DFT results

With PBEsol, we obtain for Heusler AlFe2V (uniaxial strain ε = -4.5% along [001]) a strain energy E_s of 30.07 meV per atom and a uniaxial stress σ (positive in tension) of -19.71 GPa.

Calculations on NaCl-type LaP (+3% (001) biaxial strain, out-of-plane dimension fixed) with PBE+D3(BJ) yield a strain energy E_s of 28.50 meV per atom and a mean in-plane stress σ_∥ (positive = tensile) of 5.212 GPa.

Calculations on YSc2InN4 (space group P2/m) (+3% shear strain between [100] and [010]) with r²SCAN+D3(BJ) yield a strain energy E_s of 4.815 meV per atom and a stress in shear of 4.154 GPa.

With PBEsol, we obtain for ordered Ga0.625Al0.375As0.25Sb0.75 (space group Pm) (uniaxial strain ε = +0.8% along [010]) a strain energy E_s of 0.349 meV per atom and a uniaxial stress σ (positive in tension) of 0.595 GPa.